Computed values

[r2SCAN meta-GGA] Sr3CaSn4O12 [Pm], (010) face, terminated by Sr2O2 over 2 O, from the bulk band edges: ionization potential = 4.3 eV
[HSE06 hybrid DFT] MnTaO4 [P2/c], (010) face, terminated by 2 O over Mn, from the bulk band edges: ionization potential = 7.1 eV
[r2SCAN meta-GGA] cesium nitrate [P3_1], (11-20) face, terminated by O over a half-occupied layer of O, Cs2N2O2 (out of Cs3N3O2), 2 O (out of 3 O) and O, from the bulk band edges: ionization potential = 6.2 eV
[r²SCAN+rVV10] MgCd4S5 [I-4], (132) surface, ending in MgCd4S5 over MgCd4S5, from the bulk band edges: ionization potential = 6.4 eV
[r²SCAN+rVV10] CaCl2·6H2O [P321], (10-10) face, terminated by H over ClH2, from the bulk band edges: ionization potential = 7.1 eV
[r2SCAN meta-GGA] Sr2SiO3Cl2 [I4/m], (100) face, terminated by a half-occupied layer of Sr4O4Cl2 over Si, from the bulk band edges: ionization potential = 6.0 eV
[r2SCAN meta-GGA] Rb2Co3S4 [Ibam], (112) face, terminated by S over Rb, from the bulk band edges: ionization potential = 4.4 eV
[HSE06 hybrid DFT] BaPdF5 [C2/c], (100) surface, ending in F over F and BaPdF, from the bulk band edges: ionization potential = 9.1 eV
[r2SCAN meta-GGA] huntite (CaMg3(CO3)4), (01-12) face, terminated by a half-occupied layer of O over MgC, a half-occupied layer of O and O, from the bulk band edges: ionization potential = 6.7 eV
[HSE06 hybrid DFT] Be2Si2As3P [C2], (11-1) face, terminated by BeSiAsP over SiAs, from the bulk band edges: ionization potential = 5.7 eV
[r2SCAN meta-GGA] Ba2CaUO6 [P2_1/c], (010) face, terminated by O over O and Ba2CaUO2, from the bulk band edges: ionization potential = 5.9 eV
[HSE06 hybrid DFT] α-potassium yttrium tungstate, (22-1) face, terminated by a half-occupied layer of O over O, KWO, a half-occupied layer of O and YO, from the bulk band edges: ionization potential = 8.7 eV
[HSE06 hybrid DFT] CaPb2UO6 [P2_1/c], (010) face, terminated by O over O, from the bulk band edges: ionization potential = 6.4 eV
[r²SCAN+rVV10] cubic GeTe [Fm-3m], (110) surface, ending in half a plane of GeTe over GeTe, from the bulk band edges: ionization potential = 4.3 eV
[HSE06 hybrid DFT] Ba2TbNbO6 [I4/m], (100) surface, ending in O over O and Ba2TbNbO2, from the bulk band edges (remark: 4f levels left out): ionization potential = 6.8 eV
[HSE06 hybrid DFT] BaGeSiS4 [P2_1/m], (110) face, terminated by S over S and BaGe, from the bulk band edges: ionization potential = 6.4 eV